## Pd2ZrLaGe2 (No. 164), with the lattice vectors of LaZrNi2Ge2
r2SCAN results
mean nearest-neighbour (NN) spacing: 2.609 Å
average distance from the Pd site to its 7 nearest neighbors: 2.668 Å

## TaIn2AsO8 (No. 65), with the lattice vectors of Ga2TaAsO8
r2SCAN results
mean nearest-neighbour (NN) spacing: 1.839 Å
average distance from the In site to its 6 nearest neighbors: 2.035 Å

## ordered BaZn2Al0.5Ga0.5Ge (No. 38), with the lattice vectors of Ba2Zn4AlGaSn2
r2SCAN results
mean nearest-neighbour (NN) spacing: 2.866 Å
average distance from the Ge site to its 5 nearest neighbors: 2.740 Å

## SrPdF6 (Fm-3m), on the lattice of CaPdF6
HSE06 results
mean nearest-neighbour (NN) spacing: 1.919 Å
average distance from the Sr site to its 6 nearest neighbors: 2.282 Å

## ordered Ta1.5Nb2.5Pt (No. 38), +1.2% shear, axes [010] and [100]
r2SCAN results
mean nearest-neighbour (NN) spacing: 2.769 Å
minimum distance from Pt to its nearest neighbors: 2.737 Å
maximum first-shell Pt–neighbour separation r_max: 3.055 Å

## 1T-platinum disulphide, +2.25% shear, axes [1-100] and [0001]
HSE06+D3 results
mean nearest-neighbour (NN) spacing: 2.369 Å
minimum distance from S to its nearest neighbors: 2.369 Å
maximum first-shell S–neighbour separation r_max: 2.372 Å

## GaAgPH (No. 156), with the lattice vectors of KGaPH
r2SCAN results
mean nearest-neighbour (NN) spacing: 2.107 Å
average distance from the Ag site to its 3 nearest neighbors: 2.743 Å

## Ag2CdSiS4 (Pmn21), +1.6% biaxial strain in the (010) plane, other dimensions held
HSE06 results
mean nearest-neighbour (NN) spacing: 2.303 Å
minimum distance from Ag to its nearest neighbors: 2.578 Å
maximum first-shell Ag–neighbour separation r_max: 2.618 Å

## Sn3Si2 (Imm2), +1% uniaxial strain along [010], other dimensions held
r2SCAN results
mean nearest-neighbour (NN) spacing: 2.612 Å
minimum distance from Si to its nearest neighbors: 2.482 Å
maximum first-shell Si–neighbour separation r_max: 2.640 Å

## lead diselenide (PbSe2) (No. 140), +1.5% (001) biaxial strain, out-of-plane dimension fixed
r2SCAN results
mean nearest-neighbour (NN) spacing: 2.670 Å
minimum distance from Pb to its nearest neighbors: 3.239 Å
maximum first-shell Pb–neighbour separation r_max: 3.239 Å

## CuAgIn2Se2Te2 (P1), +2.25% shear strain between [010] and [100]
r2SCAN results
mean nearest-neighbour (NN) spacing: 2.549 Å
minimum distance from In to its nearest neighbors: 2.632 Å
maximum first-shell In–neighbour separation r_max: 2.828 Å

## ordered AgGaTe0.5Se1.5 (No. 5), with the lattice vectors of Ag2Al2TeSe3
HSE06 results
mean nearest-neighbour (NN) spacing: 2.505 Å
average distance from the Ga site to its 4 nearest neighbors: 2.473 Å

## RhCuTe4 (P2/m), +1.6% uniaxial strain along [100], other dimensions held
r2SCAN results
mean nearest-neighbour (NN) spacing: 2.622 Å
minimum distance from Cu to its nearest neighbors: 2.576 Å
maximum first-shell Cu–neighbour separation r_max: 3.128 Å

## HfIr3 (Pm-3m), +1.5% shear strain between [001] and [110]
r2SCAN results
mean nearest-neighbour (NN) spacing: 2.773 Å
minimum distance from Hf to its nearest neighbors: 2.773 Å
maximum first-shell Hf–neighbour separation r_max: 2.802 Å

## PdSi2 (No. 225), with the lattice vectors of PdAl2
r2SCAN results
mean nearest-neighbour (NN) spacing: 2.555 Å
average distance from the Si site to its 4 nearest neighbors: 2.555 Å

## RbCu4S3 (P4/mmm), on the lattice of KCu4S3
r2SCAN results
mean nearest-neighbour (NN) spacing: 2.436 Å
average distance from the Rb site to its 20 nearest neighbors: 3.611 Å

## RhCu2In (P4/mmm), +2.4% uniaxial strain along [001], other dimensions held
r2SCAN results
mean nearest-neighbour (NN) spacing: 2.684 Å
minimum distance from Cu to its nearest neighbors: 2.684 Å
maximum first-shell Cu–neighbour separation r_max: 2.768 Å

## VRuNiAu (Pmmm), on the lattice of VRuPtAu
r2SCAN results
remark: doubtful
mean nearest-neighbour (NN) spacing: 2.716 Å
average distance from the Ni site to its 12 nearest neighbors: 2.765 Å

## Pt3Ni2In (P4/mmm), on the lattice of Pt3Ni2Au
PBEsol results
mean nearest-neighbour (NN) spacing: 2.624 Å
average distance from the In site to its 12 nearest neighbors: 2.805 Å

## ordered Hf0.5Zr0.5O2 (No. 119), +1.5% (001) biaxial strain, out-of-plane dimension fixed
r2SCAN results
mean nearest-neighbour (NN) spacing: 2.091 Å
minimum distance from O to its nearest neighbors: 2.085 Å
maximum first-shell O–neighbour separation r_max: 2.165 Å

## InZnRh2 (No. 123), +2% (110) biaxial strain, out-of-plane dimension fixed
r2SCAN results
mean nearest-neighbour (NN) spacing: 2.671 Å
minimum distance from In to its nearest neighbors: 2.758 Å
maximum first-shell In–neighbour separation r_max: 3.139 Å

## α-NaFeO2-type HfSrN2 (No. 166), +2% (0001) biaxial strain, out-of-plane dimension fixed
r2SCAN results
mean nearest-neighbour (NN) spacing: 2.375 Å
minimum distance from Sr to its nearest neighbors: 2.662 Å
maximum first-shell Sr–neighbour separation r_max: 2.662 Å

## SnSb2Te4 (R-3m), -1.5% uniaxial strain along [1-100], other dimensions held
r²SCAN+rVV10 results
mean nearest-neighbour (NN) spacing: 3.034 Å
minimum distance from Sn to its nearest neighbors: 3.109 Å
maximum first-shell Sn–neighbour separation r_max: 3.121 Å

## 1T-HfSe2 (P-3m1), -3.6% biaxial strain in the (0001) plane, other dimensions held
r²SCAN+D3(BJ) results
mean nearest-neighbour (NN) spacing: 2.636 Å
minimum distance from Se to its nearest neighbors: 2.636 Å
maximum first-shell Se–neighbour separation r_max: 2.636 Å

## PdCuAs (No. 129), with the lattice vectors of RhPdAs
r2SCAN results
mean nearest-neighbour (NN) spacing: 2.571 Å
average distance from the Cu site to its 12 nearest neighbors: 2.684 Å

## Pb2GeSSe2 (No. 107), with the lattice vectors of Pb2SnSSe2
HSE06 results
mean nearest-neighbour (NN) spacing: 2.722 Å
average distance from the Ge site to its 6 nearest neighbors: 3.012 Å

## Sn3Ti2S7Se3 (No. 156), uniaxial strain ε = +1.5% along [11-20]
rVV10 results
remark: doubtful: the cells may differ in a second way, such as a distortion that only some of them made, so their differences needn't come from the stated change
mean nearest-neighbour (NN) spacing: 2.566 Å
minimum distance from S to its nearest neighbors: 2.454 Å

## CrMoV2 (No. 225), uniaxial ε_[110] = +1.5%, ε_⊥ = 0
r2SCAN results
mean nearest-neighbour (NN) spacing: 2.580 Å
minimum distance from V to its nearest neighbors: 2.579 Å
maximum first-shell V–neighbour separation r_max: 2.610 Å

## MnAuRhTa (No. 119), with the lattice vectors of TaRhNiMn
PBEsol results
mean nearest-neighbour (NN) spacing: 2.640 Å
average distance from the Au site to its 12 nearest neighbors: 2.650 Å

## MoSnTe4 (No. 187), with the lattice vectors of TiMoTe4
r²SCAN+rVV10 results
mean nearest-neighbour (NN) spacing: 2.861 Å
average distance from the Sn site to its 6 nearest neighbors: 2.993 Å

## ZnLiKSe2 (No. 119), with the lattice vectors of KLiZnS2
r2SCAN results
mean nearest-neighbour (NN) spacing: 2.631 Å
average distance from the Se site to its 4 nearest neighbors: 2.455 Å

## Mo2SSeTe2 (R3m), +2.4% biaxial strain in the (0001) plane, other dimensions held
r²SCAN+rVV10 results
mean nearest-neighbour (NN) spacing: 2.581 Å
minimum distance from Se to its nearest neighbors: 2.555 Å
maximum first-shell Se–neighbour separation r_max: 2.555 Å